Crystal  Case  Functional  Hydrogen–carbon bond distance in the defect center [Å]  Nitrogen–carbon bond distance in the defect center [Å]
4H-carborundum  interstitial nitrogen atom complexed with an interstitial hydrogen atom (N_i–H_i), 4H polytype, charge state 0, point group Cs  RPBE at r²SCAN's lattice  1.105  1.412